Crystal  Case  Theory  Remark  Result
the reaction HCOOH* → HCOO* + H* on Ru(10-11)  -  r²SCAN+rVV10//rev-vdW-DF2  not checked against measurements  energy of reaction with all species adsorbed separately -1.08 eV
clean Si(001)-2×1  reaction BH3(g) → BH2* + H* (dissociative adsorption; BH2 goes to the Ge atom and H to the Si atom) at the two atoms of one dimer (bare Si and bare Ge), 2.36 nm² cell  r²SCAN+rVV10  this method missed its lab check on barriers; other bonds change too  energy barrier of the reverse step 0.18 eV